First-principles data

formula & symmetry & functional & result \\
\hline
Ba2HfS4 & I4/mmm & HSE06+D3 & magnetic moment 0.00 Bohr magnetons per atom \\
CuMgVO4 & Cmcm & r2SCAN+U & static dielectric constant 10.9 \\
Cd$_5$Na$_7$ & No. 12 & r2SCAN+rVV10 & B$_0$ 20 GPa \\
Mg4Co3Al2Sn3O16 & Cm & r2SCAN+U & largest local moment 2.58 μ_B; saturation magnetization 0.00 T; min(E$_{non}$-FM) − E$_{FM}$ -5 meV per magnetic atom \\